First-principles data

the reactant complex of the gas-phase abstraction MoHCp(CO)3 + O → MoCp(CO)3 + OH (triplet state) was studied in ωB97X-D3(BJ), where its Mo-H internuclear distance for the bond broken in going from reactants to products equals 1.72 Å, its Mayer bond order of the Mo–H bond broken in the reaction equals 0.88, its oxygen–hydrogen distance for the bond that the reaction forms equals 2.63 Å and its O-H Mayer bond order (bond formed by the reaction) equals 0.03.